Simulation summary

compound  space group  system  theory  defect's donor level by HSE06, below the conduction-band bottom [eV]  defect's deepest level by HSE06, from the nearer band edge [eV]
β-dialuminium titanium pentaoxide  Cmcm  nickel interstitial defect  the study of a defect in HSE06 (with r²SCAN's lattice and size correction)  0.42  2.12